DFT results

HSE06 hybrid DFT predicts that the (001) surface plane of Mg2ZnO3 in #71 (thickness t = 9.1 Å) has a calculated direct band gap of 2.784 eV.
HSE06@PBE predicts that an isolated sheet of antimony orthophosphate (SbPO4) in #11 (2 ML) has a calculated direct band gap of 5.667 eV.